Calculated properties

Q: What does BEEF-vdW give for Pb6CdSnSe8 (space group P2/m) (-0.5% uniaxial strain along [100])?
A: The volume is 29.8 Å³ per atom.

Q: What does r2SCAN+D3(BJ) give for tetragonal OF2 (space group I41/amd, #141) (pressurized to 0.5 GPa)?
A: The calculated smallest direct gap is 3.341 eV.

Task: estimate the LDA result for cubic MnPtCoSn (space group F-43m, #216) (remark: doubtful: it includes the strain energy of another functional's geometry).
Answer: formation energy -0.01 eV per atom

Q: What does rVV10 give for monoclinic C2H12F6N6Ti (space group C2/m, #12) (pressurized to 8 GPa)?
A: The lowest optical phonon at the zone centre (negative if imaginary) is 64.04 cm⁻¹.

Q: What does PBEsol give for rhombohedral V3Cr3Sb2 (space group R32, #155)?
A: The density of states within about 0.2 eV of the Fermi level is 0.788 states/eV per atom.

Q: What does PBEsol give for cubic Ti4Co3IrAs4 (space group P-43m, #215)?
A: The onset of strong absorption (10 per μm) is 1.945 eV, the reflectance at 589 nm is 57.17 %, the refractive index at 589 nm is 6.872, the refractive index at 193 nm is 1.588 and the extinction coefficient at 193 nm is 2.362.

Q: What does GAM give for tetragonal AuInGeSe4 (space group I-4, #82) (using the AgInGeSe4 cell parameters)?
A: The electron effective mass is 0.10 electron masses.

Q: What does DD-RSH-CAM give for YAgSe2 (space group C2/m) (on the lattice of YAgS2)?
A: The calculated smallest direct gap is 2.442 eV.

Task: estimate the r2SCAN+SOC result for triclinic Ag2CdBr2I2 (space group P1, #1).
Answer: volume 35.1 Å³ per atom

Task: estimate the PBEsol result for orthorhombic Ru2PdNi3GeSi2 (space group Ama2, #40) (pressurized to 6 GPa).
Answer: density of states within about 0.4 eV of the Fermi level 0.585 states/eV per atom

Task: estimate the HLE16 result for monoclinic RbCrI3 (space group C2/m, #12) ((001)-layered antiferromagnetic order).
Answer: magnetic moment 0.00 μB per atom

Task: estimate the PET-OMat-S (machine-learned potential) result for cubic ZrRuCoGa (space group F-43m, #216) (remark: without LO-TO splitting).
Answer: highest zone-center phonon 216 cm⁻¹

Task: estimate the PBEsol result for α-AgGaO2 (space group R-3m) (+0.8% uniaxial strain along [0001]).
Answer: energy relative to the unstrained cell 0.821 meV/atom and uniaxial stress, positive in tension 3.131 GPa

Task: estimate the SevenNet-0 (machine-learned potential) result for trigonal SnCd3STe3 (space group P3m1, #156) (under biaxial strain of -1.6% in the (11-20) plane).
Answer: volume 34.8 Å³ per atom

Q: What does r2SCAN give for Fe5BiSe4 (space group Immm) (remark: not the ground state)?
A: The volume is 19.0 Å³ per atom.

Task: estimate the r2SCAN result for trigonal ZrSnSe2Te2 (space group P-3m1, #164).
Answer: density of states within about 0.2 eV of the Fermi level 0.243 states/eV per atom